GAM run on hexagonal RbZnAs (P6₃/mmc) finished: lowest q = 0 optical phonon frequency ν_opt (minus sign if imaginary) = 35.21 cm^-1
optPBE-vdW run on monoclinic VZrS₃Se (Cm) finished: density of states within about 0.2 eV of the Fermi energy = 0.486 states/eV per atom, spin polarisation near the Fermi level = 93.70 %, maximum local spin moment = 1.095 Bohr magnetons